First-principles data

Compound; System; Theory; Remark; Ea(from adsorbed state, 400 °C) in the Arrhenius rate law [eV]; log10(k/s⁻¹) from the adsorbed state at 400 °C; log10 of the rate constant of the reverse reaction in s⁻¹ at 400 °C; log10 of the reaction probability at 400 °C
NH₂/NH-terminated amorphous Si₃N₄ (4.3 NH₂/nm², 4.3 NH/nm²); "reaction [C3H4F3S]* + MoO2Cl2 → Cl* + [C3H4F3S]MoO2Cl at a full inhibitor layer of CF3C2H4SH (bound by CF3C2H4SH + NH2* → C3H4SF3* + NH3; 3.4 per nm²), 1.16 nm² cell, gas at 10 Pa"; transition-state theory on HSE06-D3(BJ)//r2SCAN+rVV10; "not checked against measurements; from a constrained structure, not a true saddle; its edge-sharing tetrahedra may be unusually reactive; one patch of a glass that a learned potential made; the slab has a lower form; the true top may be higher; with estimated vibrations"; 0.35; 9.7; 9.2; -3.9
amorphous SiO₂ with 4.1 OH/nm²; "reaction [C2H3O2]* + MoF6 → F* + [C2H3O2]MoF5 at a full inhibitor layer of acetic acid (bound by AcOH + OH* → C2H3O2* + H2O; 3.4 per nm²), less one molecule per cell,, 1.45 nm² cell, gas at 10 Pa"; transition-state theory on HSE06-D3(BJ)//r2SCAN+rVV10; "not checked against measurements; from a constrained structure, not a true saddle; one patch of a glass that a learned potential made; the slab has a lower form; with estimated vibrations"; 1.00; 5.8; 0.5; -9.7